Computed values

Se-for-N substitution at a dangling-bond N back-bonded to two Si, near the Si₃N₄/Al₀.₂₅Ga₀.₇₅N interface on the polar faces, 3.3 Å into the amorphous Si3N4 from interface 1, the metal face, (0001), of Al0.25Ga0.75N against Si3N4 / r²SCAN (remark: one site in one model; one charge is only metastable; the glass itself may hold the carrier; the carrier is trapped on other atoms nearby; the same calculation in HSE06 missed its lab check) / defect transition level (+1/0) above EV of Al₀.₂₅Ga₀.₇₅N: 0.53 eV
interstitial H near the interface of SiO2 on the polar faces of Al0.25Ga0.75N, 3.6 Å into the amorphous SiO2 from interface 1, the metal face, (0001), of Al0.25Ga0.75N against SiO2, bonded to 1 O at charge +1, bonded to 1 Si at charge -1 / TASK (remark: one site in one model; one charge is only metastable; the defect moves or rebonds away from this site; not converged with the cell's size; its depth differs with its charge; the same calculation in HSE06 missed its lab check) / defect transition level (+1/0) above EV of Al₀.₂₅Ga₀.₇₅N: 4.16 eV
Ga on Al's site near the interface of Al2O3 on Al0.25Ga0.75N(0001), 4.8 Å into the amorphous Al2O3 from interface 1, the Ga face, (0001), of Al0.25Ga0.75N against Al2O3, at a site bonded to 4 O / r²SCAN (remark: one site in one model; one charge is only metastable; the glass itself may hold the carrier; the same calculation in HSE06 missed its lab check) / defect transition level (0/-1) above EV of Al₀.₂₅Ga₀.₇₅N: 3.51 eV / defect transition level (0/-2) above EV of Al₀.₂₅Ga₀.₇₅N: 3.21 eV / defect transition level (-1/-2) above EV of Al₀.₂₅Ga₀.₇₅N: 2.90 eV